Calculated properties

compound, space group, case, functional, remark, result
Ag2Ga3, "P-3m1, trigonal", -, MACE-MPA-0 (machine-learned potential), -, lowest zone-center optical phonon frequency (negative if imaginary) 45.24 1/cm
B5NP2As2, R3m, -, GFN1-xTB (tight binding), -, V/N 11 Å^3/atom
M'-LuO4Ta, -, (001) in-plane biaxial strain of +2%, PBEsol, -, "E(ε) − E(0) 6.391 meV/atom; average in-plane normal stress (+ tensile, − compressive) 4.319 GPa"
Se2Ta, "C2/m, monoclinic", -, r2SCAN, doubtful: it includes the strain energy of another functional's geometry, heat of formation -0.9 eV atom⁻¹